Y$_{3}$Ga$_{3}$In$_{2}$N$_{8}$ in P2/m by DD-RSH-CAM -> calculated lowest direct band-gap energy E$_{dir}$ 2.342 eV
Au$_{4}$Ga$_{3}$P$_{3}$ in P3m1 by AM05 -> density of states within about 0.2 eV of the Fermi energy 0.359 states/eV per atom
Hf$_{4}$AlC$_{2}$Se in P$\bar{6}$m2 by optB86b-vdW -> density of states within about 0.2 eV of the Fermi energy 0.197 states/eV per atom
Ti4Se6TeS in P1, on the lattice of Mo4Se6TeS by rVV10 -> density of states within about 0.4 eV of the Fermi energy 0.380 states/eV per atom